Task: estimate the r²SCAN+U result for NaZnFe2P3O12 (P212121, No. 19).
Answer: convex hull distance ΔE_hull 6 meV atom⁻¹ and crystallographic density Dx 3.45 g/cm3